crystal  space group  case  functional  result
Sn2S3Se  P3m1  ε_biax = -3.6% in the (0001) plane  PET-MAD-S 1.6+D3(BJ) (machine-learned potential)  total energy per atom referenced to zero strain 32.21 meV/atom; avg. in-plane stress (+ = tension) -6.332 GPa
Cd2TeSe  P-4m2  ε_biax = -1.5% in the (001) plane  CHGNet 0.3.0 (machine-learned potential)  total energy per atom referenced to zero strain 0.624 meV/atom; avg. in-plane stress (+ = tension) -0.204 GPa
barium zirconium titanium oxide Ba2ZrTiO6  Amm2  ε_biax = +1% in the (001) plane  PET-OMAD-S (machine-learned potential)  total energy per atom referenced to zero strain 2.493 meV/atom; avg. in-plane stress (+ = tension) 2.840 GPa
scandium gold germanide ScAuGe  P6_3mc  ε_biax = +2% in the (11-20) plane  PET-OMAD-S (machine-learned potential)  total energy per atom referenced to zero strain 6.210 meV/atom; avg. in-plane stress (+ = tension) 2.629 GPa
calcium strontium titanium oxide CaSrTi2O6  P4mm  +3% biaxial (001) strain at constant perpendicular cell length  GGA-PBE  total energy per atom referenced to zero strain 22.97 meV/atom; avg. in-plane stress (+ = tension) 9.614 GPa
TiHfS2Se2  -  isolated sheet, uniaxially strained by +1.6% along a shortest lattice vector  GGA-PBE  total energy per atom referenced to zero strain 1.668 meV/atom; uniaxial membrane stress (negative in compression) 1.031 N/m
SnSiO4  Cmmm  +1% strain along the [100] axis, no transverse cell relaxation  MACE-MPA-0 (machine-learned potential)  total energy per atom referenced to zero strain 1.584 meV/atom; uniaxial stress σ (positive in tension) 4.906 GPa
H4MgZnO4  C2/m  +1.5% uniaxial strain along [010], other dimensions held  PET-OMat-S+D3(BJ) (machine-learned potential)  total energy per atom referenced to zero strain 0.873 meV/atom; uniaxial stress σ (positive in tension) 2.282 GPa